Simulation summary

the water-solvated [CeCl2(OH)(H2O)5] complex (dodecahedral, doublet) was studied in B3LYP-D4/C-PCM with 12 explicit outer waters, where its number of hydrogen bonds donated to the outer waters equals 10 and its number of hydrogen bonds accepted from the outer waters equals 9.
Within PBEsol on HSE06 geometries, the P vacancy next to Te on the P site in GaP (charge +1, spin 1/2, about C1 symmetry, nucleus: P with 4 Ga at 2.35 to 2.38 Å, 2.38 Å from the atom with the most spin) (remark: this charge is never the stable one) is found to have a net spin on the atom (in its Voronoi cell) of 0.049 electrons.
The ligand transfer F* + B(CH3)3 → CH3* + BF(CH3)2, which hands CH3 to a top Si atom (originally bonded to 3 O and 1 F) on SiO$_2$(101) (α-cristobalite) with 4.9 F nm⁻² (cell area 1.63 nm²) was studied in rev-vdW-DF2//r2SCAN+rVV10 (remark: r2SCAN+rVV10 missed its lab check on barriers), where its activation barrier (from the adsorbed state) equals 1.76 eV, its transition-state energy (relative to the separated reactants) equals 1.50 eV, its reverse barrier (from the adsorbed products) equals 2.08 eV and its overall barrier (largest rise from any state to a later one, desorption included) equals 1.76 eV.
Within PBEsol on HSE06 geometries, vanadium on the Ge site in argutite (GeO$_2$) (charge -1, spin 1, about D2h symmetry, nucleus: Ge with 6 O at 1.84 to 1.93 Å, 2.87 Å from the atom with the most spin, mean of 2 alike) (remark: the isotropic part lacks core polarization) is found to have an isotropic ⁷³Ge hyperfine coupling a of -22.1 MHz and an axial ⁷³Ge hyperfine coupling b (A∥ = a + 2b) of -0.14 MHz.
a Ga vacancy near the interface of SiO2 on the polar faces of Al0.25Ga0.75N (5.8 Å into the Al0.25Ga0.75N from interface 1, the metal face, (0001), of Al0.25Ga0.75N against SiO2, at a site bonded to 4 N) was studied in TASK (remark: one site in one model; a broken-symmetry spin state; the same calculation in HSE06 missed its lab check), where its effective correlation energy U (charge 0) equals 0.72 eV.
Co on the Zn site in cubic MgZn$_7$Se$_8$ (F$\bar{4}$3m, cubic) (ordered compound, not a random alloy, Wyckoff site 4b, 4 × Se at d$_{avg}$ = 2.47 Å) was studied in r2SCAN with HSE06 band edges (remark: this method missed its lab check on levels), where its zero phonon line (hole capture at charge -1) equals 2.30 eV, its relaxation energy (hole capture at charge -1) equals 0.18 eV, its mean phonon energy (hole capture at charge -1) equals 23 meV, its lower bound on the Huang Rhys factor (hole capture at charge -1) equals 8.1, its classical barrier to nonradiative capture (hole capture at charge -1) equals 6.13 eV and its emission width at 300 K (hole capture at charge -1) equals 0.24 eV.
Within r2SCAN-D4/SMD//B3LYP-D4, the aqueous cleavage of the Si-O bond of SiF3-OSi(OH)3 (a cluster model of SiO2) by H2O2 (keeping its O-O bond) (3 further explicit waters, etchant at 1 mol/L, associative path) (remark: this method missed its lab check) is found to have a Gibbs energy of the third intermediate relative to the separated reactants (adduct, 25 °C) of 33.6 kJ/mol, a Gibbs energy of the fourth transition state relative to the separated reactants (Si-O breaks and H transfer, 25 °C) of 43.7 kJ/mol and a Gibbs energy of the product complex relative to the separated reactants (25 °C) of 37.8 kJ/mol.
Within r2SCAN+rVV10//rev-vdW-DF2, NO adsorbed on Ir(111) precovered with 1.9 hfac per nm² (1.61 nm² cell, hfac: hexafluoroacetylacetonate) (remark: the same calculation in rev-vdW-DF2 missed its lab check on clean surfaces) is found to have an adsorption energy (negative if bound) of -2.13 eV.
dmap adsorbed on Al/Cu-terminated θ-CuAl2(101) (dmap: 1-dimethylamino-2-propoxide) was studied in rev-vdW-DF2, where its shortest bond from adsorbate O to surface Al equals 1.92 Å, its shortest bond from adsorbate N to surface Al equals 2.19 Å, its C-C bond length within the adsorbate equals 1.52 Å, its C-O bond length within the adsorbate equals 1.45 Å and its C-N bond length within the adsorbate equals 1.48 Å.
Within r2SCAN with half a core hole, an O atom (neighbours Zn at 1.91 Å (which has 4 O), In at 2.09 Å (5 O), In at 2.11 Å (5 O); 2.46 Å from the defect) at an O vacancy (charge 0; the missing O was bonded to 2 In and 1 Ga; nearest metals Ga at 1.5 Å, In at 1.7 Å, In at 2.5 Å, Ga at 2.8 Å and Zn at 3.1 Å) in non-crystalline In–Ga–Zn oxide with [In]:[Ga]:[Zn] = 2:3:1 (1 eV line broadening, absolute energy scale set by the measured peak of ZnO) (remark: such values missed their lab check; a learned potential made the glass) is found to have a peak energy of the O K-edge absorption (5th of 5 peaks) of 546.9 eV.
Within PBEsol ΔSCF on HSE06 geometries, a Zn atom (bonded to 1 N at 1.88 Å and 2 O at 1.96 to 2.11 Å; bonded to the added N; 2.8 Å into the amorphous InGaZn4O7 from the interface) at an O vacancy with added N (charge -1; 2.1 Å into the amorphous InGaZn4O7 from the interface) in a stack of amorphous Al2O3 on amorphous InGaZn4O7 (remark: atoms' shifts narrowly missed their lab check; one small model of the interface) is found to have a core-level Zn 2p binding-energy shift (relative to the mean line inside the amorphous InGaZn4O7 without the defect) of -0.33 eV, an initial-state part of the Zn 2p shift (relative to the mean line inside the amorphous InGaZn4O7 without the defect) of -0.15 eV and a final-state (screening) part of the Zn 2p shift (relative to the mean line inside the amorphous InGaZn4O7 without the defect) of -0.18 eV.
An O atom (bonded to 4 In; 3.75 Å from the defect) at an O vacancy holding one H (charge -1; as H on metal; the missing O was bonded to 4 In; nearest metals In at 1.7 Å, In at 1.9 Å, In at 2.6 Å, In at 2.6 Å and In at 4.0 Å) in non-crystalline In–Ga–Zn oxide with [In]:[Ga]:[Zn] = 10:1:1 was studied in r2SCAN meta-GGA (remark: such values missed their lab check; a learned potential made the glass; it may ionize in a larger cell; metals trap two of the electrons, and in HSE06 such forms are almost never as stable as charge +1), where its quadrupole coupling C_Q of ¹⁷O equals -3.20 MHz and its field-gradient asymmetry η equals 0.53.
Within HSE06 hybrid DFT, Cl on O's site next to Li on Ga's site in beta-Ga2O3 (C2/m) (charge +1, spin 1, on the Ga site with 4 O at a mean 1.84 Å and the O site with 3 Ga at a mean 1.91 Å, about Cs symmetry, nucleus: Ga with 4 O at 1.81 to 1.86 Å, 3.26 Å from the atom with the most spin) is found to have a quadrupole coupling eQVzz/h of ⁶⁹Ga of -23.3 MHz, a field-gradient asymmetry η of 0.36, a net spin on the atom (in its Voronoi cell) of -0.004 electrons, a net s spin on the atom (in its PAW sphere) of -0.003 electrons, a net p spin on the atom (in its PAW sphere) of -0.004 electrons and a net d spin on the atom (in its PAW sphere) of 0.002 electrons.
Within HSE06 hybrid DFT, Ta on the Ti site in rutile (TiO$_2$) (charge 0, spin 1/2, about C2v symmetry, nucleus: Ti with 6 O at 1.92 to 2.00 Å, 3.56 Å from the atom with the most spin, mean of 2 alike) (remark: hardly checked against measurements for such a metal; the defect's images may have set the spin's place; much of the isotropic part may be the PAW potential's error; the orbital term is left out, and may be large) is found to have a principal ⁴⁷Ti hyperfine value (smallest in size) of -1.98 MHz, a principal ⁴⁷Ti hyperfine value (middle in size) of -2.27 MHz, a principal ⁴⁷Ti hyperfine value (largest in size) of -3.31 MHz and a core-polarization part of the isotropic ⁴⁷Ti hyperfine coupling of 1.05 MHz.
a near-interface Si vacancy in SiO$_2$/Si(111) (depth 4.0 Å in Si (interface 1), site coordinated by 4 Si) was studied in HSE06 hybrid DFT (remark: one site in one model), where its net spin moment (charge state -1) equals 1 μB, its shortest distance across the vacancy, Si-Si (charge state -1) equals 2.79 Å and its largest Hirshfeld spin of one atom, on Si (charge state -1) equals 0.26 μB.
Within binary-encounter-Bethe (BEB) theory on G0W0 levels//ωB97X-D3(BJ), gaseous TaCl4 (name: tantalum tetrachloride) (remark: not checked against measurements) is found to have an electron-impact ionization rate coefficient (Maxwellian electrons, kT = 2 eV) of 4.9e-16 m³/s, an electron-impact ionization rate coefficient (Maxwellian electrons, kT = 3 eV) of 3.8e-15 m³/s, an electron-impact ionization rate coefficient (Maxwellian electrons, kT = 5 eV) of 2.5e-14 m³/s and an electron-impact ionization rate coefficient (Maxwellian electrons, kT = 10 eV) of 1.3e-13 m³/s.
Within DD-PBE0 on HSE06 geometries, Ti on the Al site next to Si on the Al site in AlN (charge 0, spin 1, about C1 symmetry, nucleus: N with 3 Al at 1.84 to 1.85 Å and 1 Ti at 2.18 Å, 2.18 Å from the atom with the most spin) is found to have an isotropic ¹⁴N hyperfine coupling a of -2.43 MHz, an axial ¹⁴N hyperfine coupling b (A∥ = a + 2b) of 0.25 MHz, a quadrupole coupling eQVzz/h of ¹⁴N of -0.28 MHz and a net spin on the atom (in its Voronoi cell) of 0.039 electrons.
Within HSE06 hybrid DFT, interstitial Pt in HfZrO4 (Cmmm) is found to have a distance from the Pt atom to its nearest neighbour, O (charge +4) of 1.97 Å, a distance from the Pt atom to its nearest neighbour, O (charge +2) of 1.99 Å, a distance from the Pt atom to its nearest neighbour, O (charge 0) of 1.98 Å, a distance from the Pt atom to its nearest neighbour, O (charge -2) of 2.27 Å and a distance from the Pt atom to its nearest neighbour, O (charge -4) of 2.27 Å.
Within DD-r2SCAN, a vacancy of Ti in tetragonal SrTiO3 (I4/mcm) (net spin 1 μB at charge -1 and 0 μB at charge -2, in a metastable form at charge -2) (remark: one charge is never the lowest (negative U); depends on the cell's size; may include a distortion of the host itself; from an extrapolated curve; such barriers missed their lab check, and real ones can be far lower) is found to have a classical capture barrier from the configuration-coordinate curves (hole capture at charge -2) of 0.07 eV.
the reaction MoO2Cl2* → MoO2Cl* + Cl* on Si-terminated Mo3Si(110) precovered with 3.7 N(CH3)2 per nm² (1.35 nm² cell) was studied in harmonic transition-state theory on optB88-vdW//rev-vdW-DF2 (remark: the same calculation in rev-vdW-DF2 missed its lab check on clean surfaces' barriers; the layer rearranges into a higher form than its reference, and a lower one may exist; the search may have missed a lower arrangement of the layer; may be too fast, as any rise to the separated fragments isn't counted), where its log10 of the forward rate constant in s⁻¹ (200 °C) equals 6.3, its log10 of the forward rate constant in s⁻¹ (300 °C) equals 7.4, its log10 of the forward rate constant in s⁻¹ (400 °C) equals 8.2 and its log10 of the reaction probability per collision from the gas (300 °C, if the layer doesn't block it) equals 0.0.
Within RPBE//rev-vdW-DF2, the reaction SiFI2* → SiFI* + I* on Si/Ti-terminated C54-TiSi2(131) (axes a < b < c) is found to have an activation barrier from the adsorbed reactant of 0.06 eV.
Within BEEF-vdW on rescaled rev-vdW-DF2 geometries, outward diffusion of B at the N-terminated ε-TaN(10$\bar{1}$1) surface (from the preferred subsurface site in the top 2.15 Å to the preferred adsorption site, at 1.2 B atoms per nm²) (remark: not checked against measurements; metastable, as a structure with a displaced host atom lies over 1 eV lower; a lower route may have been missed; the saddle leads to a state with a displaced host atom; not the effective barrier, as the route passes a lower minimum that would trap the atom) is found to have an energy of the saddle point relative to the starting site (without zero-point energy) of 0.66 eV.
Within r2SCAN+rVV10, sphalerite-type GaN with Be and Ti occupying 4.17% and 4.17% of the cation sublattice, respectively (stress-free, Ga$_{44}$Be$_2$Ti$_2$N$_{48}$ SQS supercell, one configuration) (remark: not checked against measurements) is found to have an energy relative to the wurtzite phase of 21.6 meV per formula unit.
Within optB86b-vdW on r2SCAN geometries, Cr on the Si site in cubic Ni$_3$Si (Pm$\bar{3}$m, cubic) (remark: not checked against measurements) is found to have a solution energy (against bulk Cr and bulk Si) of 2.12 eV.